compound; symmetry; case; functional; remark; distance between the V-Al neighbours that the load stretches most (at 0% tensile strain) [Å]; distance between the V-Al neighbours that the load stretches most (at 1% tensile strain) [Å]; distance between the V-Al neighbours that the load stretches most (at 2.5% tensile strain) [Å]; distance between the V-Al neighbours that the load stretches most (at 5% tensile strain) [Å]; distance between the V-Al neighbours that the load stretches most (at 7.5% tensile strain) [Å]; distance between the V-Al neighbours that the load stretches most (at 10% tensile strain) [Å]
tetragonal vanadium trialuminide; #139; tI8 D0₂₂, stretched along [100] under uniaxial stress; DFT-r2SCAN; run without spin, though a magnetic state lies lower at the highest stress; 2.782; 2.797; 2.820; 2.860; 2.902; 2.946